First-principles data

* ordered Sn0.1Si0.9 [I-4], neutral interstitial Si, 30-atom cell: DD-r2SCANH (remark: doubtful) net spin moment of the cell 0.000 μB
* ordered Sc0.625Al0.375N [P-4], C-on-N substitution (next to 2 Al and 2 Sc), 1 in 16: TASK net spin moment of the cell 1 μB, largest spin moment on one atom 0.401 μB
* thallium(I) orthoborate [P6_3/m], neutral vacant Tl site, 28-atom cell: r²SCAN (remark: doubtful) net spin moment of the cell 0.339 μB, largest spin moment on one atom 0.024 μB
* Mg2HgSe3 [Cc], Tl substituting for Hg, 1 in 6: optB86b-vdW (remark: doubtful) net spin moment of the cell 0.498 μB, largest spin moment on one atom 0.093 μB
* CsCu2Cl2I [P2_1/m], neutral interstitial I, 24-atom cell: PBEsol net spin moment of the cell 0.989 μB, largest spin moment on one atom 0.210 μB
* SrAlNbO5 [C2/c], Cd-on-Al substitution, 1 in 4: r²SCAN net spin moment of the cell 1 μB, largest spin moment on one atom 0.237 μB
* ordered MgHf0.5Ti0.5N2 [P2/m], neutral vacant Ti site, 32-atom cell: r²SCAN (remark: doubtful: the moment doesn't fit the electron count, so bands are partly filled on this k-mesh) net spin moment of the cell 2.79 μB, largest spin moment on one atom 0.410 μB
* Sr2ScNbO6 [C2/m], N-on-O substitution (5-fold site), 1 in 24: PBEsol net spin moment of the cell 1 μB, largest spin moment on one atom 0.575 μB